{"compound": "CoPdSb2", "space_group": "P-3m1", "method": "PBEsol", "lattice parameter a [Å]": 3.951, "length of lattice vector c [Å]": 5.343}
{"compound": "WRu3CoSi5", "space_group": "P4mm", "system": "Cu substituting for Ru (next to 1 Co, 4 Ru, 8 Si and 1 W), 1 in 12", "method": "r2SCAN", "lattice parameter a [Å]": 2.916, "length of lattice vector c [Å]": 14.48, "average nearest-neighbor distance at the 14-coordinate dopant site [Å]": 2.708, "relative change in volume per atom [%]": 0.143}
{"compound": "CoNiCu2", "space_group": "P3m1", "method": "PBEsol", "lattice parameter a [Å]": 2.476, "length of lattice vector c [Å]": 8.171}
{"compound": "Ru4Co7Ni", "space_group": "P3m1", "method": "r2SCAN", "lattice parameter a [Å]": 2.597, "length of lattice vector c [Å]": 24.39}